{"compound": "Al2BN3", "system": "neutral V_Al in a sheet, calculated in a cell of 24 atoms", "method": "GGA-PBEsol", "net spin moment of the cell [μB]": 3, "largest spin moment on one atom [μB]": 0.414}
{"compound": "tetragonal GeAs (100) surface", "system": "13.1 Å thick layer", "method": "WC", "work function [eV]": 4.8}